compound & symmetry & functional & ΔE$_f$ [eV per atom] \\
\hline
Sn$_9$Mg$_7$F$_{48}$ & R-3 & r2SCAN & -3.09 \\
La$_3$Ba$_5$Sb$_6$ & Pc & r2SCAN+rVV10 & -1.36 \\